{"compound": "LaSF", "space_group": "R3̄m", "method": "LDA (VWN)", "remark": "doubtful: it includes the strain energy of another functional's geometry", "energy relative to the P4/nmm structure [meV/atom]": 150.1}
{"compound": "HfTaSi", "space_group": "Fmmm", "method": "HSE12", "remark": "doubtful: it includes the strain energy of another functional's geometry", "energy relative to the P4/nmm structure [meV/atom]": 1.04}
{"compound": "CsRbTe", "space_group": "P4₂/mmc", "method": "DFT-LDA", "remark": "doubtful: it includes the strain energy of another functional's geometry", "energy relative to the P4/nmm structure [meV/atom]": 9.48}
{"compound": "Ta₂Pd", "space_group": "Fmmm", "method": "GGA-PBEsol", "energy relative to the P4/nmm structure [meV/atom]": 18.20, "Poisson's ratio (Hill average)": 0.361, "longitudinal speed of sound in a polycrystal [km/s]": 4.424, "transverse speed of sound in a polycrystal [km/s]": 2.065, "elastic Debye temperature [K]": 272.2}
{"compound": "BaZrN₂", "space_group": "R3̄m", "method": "GGA-PBEsol", "remark": "doubtful: two programs disagree under PBEsol", "energy relative to the P4/nmm structure [meV/atom]": 159.6}
{"compound": "WAl", "space_group": "Fd3̄m", "method": "PET-OMAD-S (machine-learned potential)", "energy relative to the P4/nmm structure [meV/atom]": 104.4}
{"compound": "NbNiGe", "space_group": "I4/mmm", "method": "HSE", "remark": "doubtful: it includes the strain energy of another functional's geometry", "energy relative to the P4/nmm structure [meV/atom]": 5.24}
{"compound": "LuSeF", "space_group": "Cmcm", "method": "GGA-PBEsol", "energy relative to the P4/nmm structure [meV/atom]": -8.13}
{"compound": "ZrTaSi", "space_group": "I4/mmm", "method": "TPSS", "remark": "doubtful: it includes the strain energy of another functional's geometry", "energy relative to the P4/nmm structure [meV/atom]": -5.73}
{"compound": "IrB", "space_group": "P6̄m2", "method": "MACE-MPA-0 (machine-learned potential)", "energy relative to the P4/nmm structure [meV/atom]": -17.54}